Calculated properties

r2SCAN predicts that orthorhombic Ta₂Nb₃C₂N₃ [Amm2, orthorhombic] has an atomic volume of 11 Å³/atom.
PET-OMat-S+D3(BJ) (machine-learned potential) predicts that cubic Cd₂Sb₂O₇ [Fd-3m, cubic] (-1% (001) biaxial strain) has an atomic volume of 13 Å³/atom.